Calculated properties

formula & system & functional & remark & result \\
\hline
substitutional Ga on an Hf site near the amorphous HfO$_2$/amorphous InGaZn$_4$O$_7$ interface & 2.1 Å into the amorphous HfO2 from interface 2, at a site bonded to 8 O & TASK & one site in one model; involves a charge at which the stack's own anions bond to each other; the same calculation in HSE06 missed its lab check & effective correlation energy U (charge +1) 1.05 eV; effective correlation energy U (charge 0) -0.58 eV \\
an O vacancy near the interface of SiO2 on 4H-SiC(1-100) & 1.3 Å into the amorphous SiO2 from interface 1, at a site bonded to 2 Si & HSE06 & one site in one model; its rebonding leaves an atom further out short of a bond; not converged with the cell's size; this method missed its lab check & effective correlation energy U (charge +1) -1.78 eV \\
interstitial O near the interface of amorphous Al2O3 on monolayer MoS2 & 2.1 Å into the amorphous Al2O3 from interface 1, bonded to 1 Al + 1 O at charge +2, bonded to 2 Al + 1 H at charge -2 & r2SCAN+rVV10 & one site in one model; the defect moves or rebonds away from this site; the same calculation in HSE06 missed its lab check & effective correlation energy U (charge -1) -0.68 eV \\
Si vacancy defect near the (111) Si/SiO$_2$ interface & 4.9 Å into the Si from interface 1, at a site bonded to 4 Si & HSE06 & one site in one model; a nearby site is lower; a lower state of another sort isn't counted; the defect moves or rebonds away from this site; this method missed its lab check & effective correlation energy U (charge -1) 0.35 eV \\
substitutional N on an O site near the amorphous HfO$_2$/amorphous In$_3$GaZn$_2$O$_8$ interface & 0.5 Å into the amorphous HfO2 from interface 1, at a site bonded to 2 Hf + 1 In + 1 Zn & HSE06 & one site in one model; includes a wider rearrangement of the stack; not converged with the cell's size; this method missed its lab check & effective correlation energy U (charge +4) 1.03 eV; effective correlation energy U (charge +3) -1.33 eV; effective correlation energy U (charge +2) 0.49 eV; effective correlation energy U (charge +1) 0.48 eV \\
near-interfacial O_i defect in an a-SiO$_2$/a-InGaZnO$_4$ stack & 5.1 Å into the amorphous InGaZnO4 from interface 1, bonded to 1 O at charge +2, bonded to 1 Ga + 1 In + 1 Zn at charge 0 & TASK & one site in one model; includes a wider rearrangement of the stack; the defect moves or rebonds away from this site; not converged with the cell's size; its depth differs with its charge; the same calculation in HSE06 missed its lab check & effective correlation energy U (charge +1) -0.89 eV \\
vacant Ga site near the interface of pseudomorphic Al$_{0.25}$Ga$_{0.75}$N on GaN(0001) & 1.6 Å into the GaN from interface 2, the N face, (000-1), of GaN against Al0.25Ga0.75N, at a site bonded to 4 N & HSE06 & one site in one model; a broken-symmetry spin state; this method missed its lab check & effective correlation energy U (charge 0) 0.62 eV \\
O interstitial near the SiO$_2$/Si$_3$N$_4$ interface & 1.4 Å into the amorphous Si3N4 from interface 2, bonded to 2 Si at charge +2, bonded to 2 Si at charge -2 & HSE06 & one site in one model; its depth differs with its charge; this method missed its lab check & effective correlation energy U (charge -1) -1.60 eV \\